Calculated properties

Task: estimate the HSE06 result for In2AsP in P4/mmm (remark: doubtful: it includes the strain energy of another functional's geometry).
Answer: energy relative to the ordered P4/nmm structure 6.922 meV per atom

Q: What does PBEsol give for TaRhCoPt in Pmmm?
A: The net magnetization is 0.17 μB/atom.

Task: estimate the LDA result for Ru2W3 in R-3m.
Answer: density of states N(E) averaged over approximately E_F ± 0.2 eV 0.721 states/eV per atom

Task: estimate the TASK result for Ni2TiSi6 in P-3m1 (-3% equibiaxial strain in (0001), other strain components zero).
Answer: calculated VBM–CBM gap 0.00 eV

Task: estimate the r2SCAN result for CsPH in C2/m (at the lattice parameters of CsAsH).
Answer: Hill shear modulus 4.23 GPa, Hill Young's modulus E_H 10.68 GPa, Poisson's ratio ν_H in the Hill approximation 0.263, isotropic aggregate V_P 2.068 km s⁻¹ and transverse wave speed c_T in a polycrystalline solid 1.172 km s⁻¹

Q: What does evGW0@r2SCAN give for Ga2BPAs2 in Imm2 (+3% equibiaxial strain in (001), other strain components zero)?
A: The calculated lowest direct band-gap energy E_dir is 1.394 eV.

Task: estimate the BEEF-vdW result for In3AlScYTe6 in C2 (C2-type order, 47% pairs of dissimilar atoms) (remark: doubtful: it includes the strain energy of another functional's geometry).
Answer: heat of formation -0.68 eV per atom

Task: estimate the r2SCAN+rVV10 result for SnPt3S8 in C2/m.
Answer: heat of formation -0.53 eV per atom

Task: estimate the PET-OMat-S (machine-learned potential) result for Y2Mn2Ga2Si in C2/m (remark: without LO-TO splitting).
Answer: maximum zone-center phonon frequency (no LO-TO splitting) 455 1/cm

Task: estimate the WC result for Co6N in P-31m (nonmagnetic calculation).
Answer: density of states N(E) averaged over approximately E_F ± 0.2 eV 2.449 states/eV per atom

Q: What does PBEsol give for NiCo10Fe in Pmm2?
A: The average volume per atom is 10.4 Å^3/atom.

Q: What does optB88-vdW give for Bi2Fe2Cs in I4/mmm?
A: The density of states N(E) averaged over approximately E_F ± 0.2 eV is 0.475 states/eV per atom, the spin polarization ratio near the Fermi energy is 10.33 % and the largest local magnetic moment (spin contribution) is 2.225 μB.